First-principles data

DD-PBE0 on HSE06 geometries run on aluminum nitride, (Y_Al–V_N) defect complex, charge -2, spin 1/2, about Cs symmetry, nucleus: Al with 4 N at 1.86 to 1.90 Å, 5.3 Å from the atom with the most spin, mean of 2 alike (remark: the isotropic part lacks core polarization) finished: ²⁷Al Fermi contact coupling A_iso = 36.4 MHz, axial part b of the aluminum-27 hyperfine interaction (A∥ = A_iso + 2b) = 2.14 MHz